Calculated properties

We ran r²SCAN on YIrBi in P-62m, #189 and found that its density of states within about 0.2 eV of the Fermi level is 0.487 states/eV per atom. When V3Ru4Zn in R-3m, #166 is calculated with r2SCAN+SOC, the density of states within about 0.2 eV of the Fermi level is 0.657 states/eV per atom.